Simulation summary

Task: estimate the r2SCAN result for KNa3I4 [Pm-3m] (remark: doubtful: it includes the strain energy of another functional's geometry).
Answer: energy of mixing from NaI and KI in the Fm-3m structure 29.73 meV/atom